Calculated properties

LDA gives LaCeInGe2 in Cmmm, no. 65 (remark: doubtful: it includes the strain energy of another functional's geometry) an energy of mixing from La2InGe2 and Ce2InGe2 in the P4/mbm structure of 7.313 meV/atom.